Measurements on CdGeP2 (I-42d) find a band gap of 1.8 eV. HSE06 gives CdGeP2 chalcopyrite a calculated band gap of 1.72 eV.